Computed values

Ag4Al5 [Cm] / r²SCAN / per-atom electron population of the occupied Ag(4d) states 9.8 / occupied Ag 4d band center relative to the Fermi level -5.81 eV / per-atom electron population of the occupied Al(3p) states 2.3 / occupied Al 3p band center relative to the Fermi level -4.25 eV
ScMn2Pd8 [C2/m] / r²SCAN / per-atom electron population of the occupied Sc(3d) states 1.6 / occupied Sc 3d band center relative to the Fermi level -2.86 eV / per-atom electron population of the occupied Mn(3d) states 5.4 / occupied Mn 3d band center relative to the Fermi level -3.31 eV / per-atom electron population of the occupied Pd(4d) states 9.4 / occupied Pd 4d band center relative to the Fermi level -2.86 eV
Tl3YbSe3 [P21/m] / r²SCAN+rVV10 / per-atom electron population of the occupied Se(4p) states 4.5 / occupied Se 4p band center relative to the Fermi level -1.82 eV
Ag2GeTe3 [Imm2] / r²SCAN+rVV10 / per-atom electron population of the occupied Ag(4d) states 9.9 / occupied Ag 4d band center relative to the Fermi level -4.19 eV / per-atom electron population of the occupied Ge(4s) states 1.5 / occupied Ge 4s band center relative to the Fermi level -9.47 eV / per-atom electron population of the occupied Ge(4p) states 2.4 / per-atom electron population of the occupied Te(5s) states 1.8
Ca2Ni12Cu5 [R-3m] / r²SCAN / per-atom electron population of the occupied Ni(3d) states 8.9 / occupied Ni 3d band center relative to the Fermi level -1.86 eV / per-atom electron population of the occupied Cu(3d) states 9.8 / occupied Cu 3d band center relative to the Fermi level -3.16 eV
MoNi5Zn4 [P4/mmm] / r²SCAN / per-atom electron population of the occupied Mo(4d) states 5.3 / occupied Mo 4d band center relative to the Fermi level -2.94 eV / per-atom electron population of the occupied Ni(3d) states 9.0 / occupied Ni 3d band center relative to the Fermi level -1.87 eV / per-atom electron population of the occupied Zn(3d) states 10 / occupied Zn 3d band center relative to the Fermi level -7.45 eV
C13H12Br2N4OPb [P-1] / r²SCAN+rVV10 / per-atom electron population of the occupied Br(4p) states 5.5 / VBM-referenced center of mass of the occupied Br 4p partial DOS -1.17 eV
indium oxyfluoride (InOF) [Fddd] / r²SCAN / per-atom electron population of the occupied F(2p) states 5.6 / VBM-referenced center of mass of the occupied F 2p partial DOS -3.09 eV